Simulation summary

With r²SCAN+rVV10, we obtain for tetragonal barium strontium bismuth sulfide (Ba2Sr2Bi2S) (I4/mmm, tetragonal) a computed lowest direct bandgap including spin-orbit interaction of 0.47 eV.
Calculations on tetragonal calcium tin sulfide (Ca4SnS5) (I4, tetragonal) with r2SCAN meta-GGA yield a computed lowest direct bandgap including spin-orbit interaction of 1.99 eV.
Calculations on monoclinic lithium magnesium platinum oxide (Li2MgPt2O6) (C2/m, monoclinic) with r2SCAN meta-GGA yield a computed lowest direct bandgap including spin-orbit interaction of 2.50 eV.
Calculations on triclinic rubidium lanthanum mercury bromide (RbLaHg2Br8) (P-1, triclinic) with r²SCAN+rVV10 yield a computed lowest direct bandgap including spin-orbit interaction of 2.40 eV.
Calculations on Ca2MgWO6 (C2/m) with r2SCAN meta-GGA yield a computed lowest direct bandgap including spin-orbit interaction of 3.60 eV.
With r2SCAN meta-GGA, we obtain for monoclinic Br4 O12 Pb6 Te4 (C2/m, monoclinic) a computed lowest direct bandgap including spin-orbit interaction of 2.85 eV.
Calculations on Li2SnI6 (P-31m) with r²SCAN+rVV10 yield a computed lowest direct bandgap including spin-orbit interaction of 0.75 eV.
Calculations on SrPb5Se6 (C2/m) with r²SCAN+rVV10 yield a computed lowest direct bandgap including spin-orbit interaction of 0.64 eV.
Calculations on monoclinic lithium thallium rhodium fluoride (Li2TlRhF6) (C2/c, monoclinic) with r2SCAN meta-GGA yield a computed lowest direct bandgap including spin-orbit interaction of 2.46 eV.
Calculations on monoclinic CH3Cl3Te (P21/c, monoclinic) with r²SCAN+rVV10 yield a computed lowest direct bandgap including spin-orbit interaction of 3.29 eV.
Calculations on K3Au3As2 (R-3m) with r²SCAN+rVV10 yield a computed lowest direct bandgap including spin-orbit interaction of 0.80 eV.
With r²SCAN+rVV10, we obtain for tetragonal silver tungsten sulfide (Ag2WS4) (I-42m, tetragonal) a computed lowest direct bandgap including spin-orbit interaction of 1.77 eV.